## In5As2Sb3 [C2/m], neutral O interstitial, 30-atom cell
HSE12 results
density of electronic states g(E) within roughly 0.4 eV on either side of the Fermi level: 0.346 states/eV per atom

## tetragonal Al₂InTi₃ [No. 123], vanadium on the Ti site (next to 8 Al and 4 Ti), substitution level 1/12
TM results
density of electronic states g(E) within roughly 0.4 eV on either side of the Fermi level: 0.822 states/eV per atom

## orthorhombic Sn₂Mg₂Sr [No. 67], Pb on the Sn site (Pb_{Sn}) (4-fold site), substitution level 1/12
optB88-vdW results
remark: doubtful: it includes the strain energy of another functional's geometry
substitutional energy: 0.17 eV

## SrNi2ZnF8 [Cmmm]
PET-OMat-S (machine-learned potential) results
lowest optical-branch frequency at the BZ center (negative for an imaginary mode): 23.64 1/cm

## modified-fluorite RuO₂, Ir on the Ru site (Ir_{Ru}), substitution level 1/8
r2SCAN-L results
remark: doubtful: it includes the strain energy of another functional's geometry
substitutional energy: 0.76 eV

## orthorhombic PbClBr [No. 62], (110) facet, t_film = 7.8 Å
HISS results
computed E_gap: 4.56 eV

## tetragonal InNb₅ [No. 123]
DFT (LDA) results
density of electronic states g(E) within roughly 0.4 eV on either side of the Fermi level: 0.856 states/eV per atom

## tetragonal Al₉Mo₃Ti₄ [No. 123], neutral vacant Ti site (Va_{Ti}) (site 3 of 3), 32-atom simulation cell
DFT-r2SCAN results
density of electronic states g(E) within roughly 0.4 eV on either side of the Fermi level: 0.577 states/eV per atom